Calculations on Zn on Si's site near the interface of amorphous SiO2 on amorphous InGaZnO4 (5.7 Å into the amorphous SiO2 from interface 2, at a site bonded to 4 O) with HSE06 (remark: one site in one model; a metastable level; includes a wider rearrangement of the stack; this method missed its lab check) yield an E_t − E_v (-1/-2), a-InGaZnO4 of 2.00 eV, a separation between the amorphous InGaZnO4 conduction-band edge and the -1/-2 trap level, E_C − E_t of 0.62 eV, an E_t − E_v (-1/-2), a-SiO2 of 2.79 eV and a separation between the amorphous SiO2 conduction-band edge and the -1/-2 trap level, E_C − E_t of 4.69 eV.
Calculations on nitrogen on the oxygen site with added hydrogen near the interface of a-Al2O3 on a-InGaZnO4 (depth in a-InGaZnO4 = 6.5 Å, relative to interface 1) with HSE06 (remark: one site in one model; one charge is only metastable; the glass itself may hold the carrier; the passivant doesn't stay bonded at the defect; includes a wider rearrangement of the stack; this method missed its lab check) yield an E_t − E_v (+2/+1), a-InGaZnO4 of 2.92 eV.
With HSE06, we obtain for an O vacancy with added H near the interface of amorphous HfO2 on amorphous InGaZnO4 (1.1 Å into the amorphous HfO2 from interface 1) (remark: one site in one model; one charge is only metastable; the passivant doesn't stay bonded at the defect; includes a wider rearrangement of the stack; its depth differs with its charge; this method missed its lab check) an E_t − E_v (+3/+2), a-InGaZnO4 of 6.00 eV.